We ran r²SCAN+U on O₅Ti₂V (space group C2/c, no. 15) and found that its energy of formation is -3.04 eV per atom.

We ran r²SCAN+rVV10 on CDy₂F₂ (space group P4/nmm, no. 129) and found that its energy of formation is -2.62 eV per atom.